Simulation summary

## Zr3TaSn2 [P-3m1, #164]
r2SCAN meta-GGA results
N(E) within ~0.2 eV of EF: 0.569 states/eV per atom
isotropic shear modulus μ (Hill approximation): 40.64 GPa
Young's modulus E in the Hill approximation: 110.1 GPa
c11: 191.2 GPa
c12: 104.7 GPa
c13: 81.43 GPa